Calculated properties

When the elementary step Al(CH3)F2* → AlF2* + CH3* on NiAl(110) with mixed Al/Ni termination is calculated with harmonic transition-state theory on optB88-vdW//rev-vdW-DF2 (remark: the same calculation in rev-vdW-DF2 missed its lab check on barriers), the log10 of the forward rate coefficient in s⁻¹ at 200 °C is 3.4, the log10 of the forward rate coefficient in s⁻¹ at 300 °C is 5.1, the log10 of the forward rate coefficient in s⁻¹ at 400 °C is 6.2, the 300 °C reverse rate constant per site at unit coverages, log10(k/s⁻¹) is 12.0 and the base-10 logarithm of the reactive sticking coefficient at 300 °C is 0.0. When Mo(OH)_ads → Mo_ads + OH_ads on molybdenum (110) is calculated with harmonic transition-state theory on RPBE//rev-vdW-DF2, the log10 of the forward rate coefficient in s⁻¹ at 200 °C is 9.5, the log10 of the forward rate coefficient in s⁻¹ at 300 °C is 10.1, the log10 of the forward rate coefficient in s⁻¹ at 400 °C is 10.5 and the 300 °C reverse rate constant per site at unit coverages, log10(k/s⁻¹) is 8.0. When the loss of the acac ligand from Al(acac)Cl2* yielding AlCl2* + acac* on the Al/Ir termination of IrAl(110) (acac: acetylacetonate) is calculated with harmonic transition-state theory on r2SCAN+rVV10//rev-vdW-DF2 (remark: the same calculation in rev-vdW-DF2 missed its lab check on barriers), the log10 of the forward rate coefficient in s⁻¹ at 200 °C is 3.7, the log10 of the forward rate coefficient in s⁻¹ at 300 °C is 5.7, the log10 of the forward rate coefficient in s⁻¹ at 400 °C is 7.1, the 300 °C reverse rate constant per site at unit coverages, log10(k/s⁻¹) is 9.4 and the base-10 logarithm of the reactive sticking coefficient at 300 °C is 0.0. When the elementary step SiCl2CH3* + * → SiClCH3* + Cl* on tetragonal MoSi2(112) with Si termination is calculated with harmonic transition-state theory on optB88-vdW//rev-vdW-DF2 (remark: the same calculation in rev-vdW-DF2 missed its lab check on barriers; no saddle, as the path falls straight to the products), the log10 of the forward rate coefficient in s⁻¹ at 200 °C is 7.1, the log10 of the forward rate coefficient in s⁻¹ at 300 °C is 8.0, the log10 of the forward rate coefficient in s⁻¹ at 400 °C is 8.6 and the 300 °C reverse rate constant per site at unit coverages, log10(k/s⁻¹) is 6.1.